Simulation summary

unsupported (110) nanosheet comprising 4 cationic layers of t-ZrO$_2$ (P42/nmc), indices defined for lattice constants 3.6, 3.6, 5.2 Å, nothing adsorbed, not allowed to lower its symmetry by r2SCAN+rVV10 (remark: not checked against measurements; keeps its phase only while its symmetry is held) -> surface stress f$_{xx}$ (x along the 5.08 Å cell edge, tensile > 0) 3.89 N/m, surface stress ⊥ 5.08 Å cell edge (+ tensile, − compressive) 4.14 N/m, absolute value of the shear surface stress τ$_{xy}$ with x parallel to the 5.08 Å lattice vector 0.02 N/m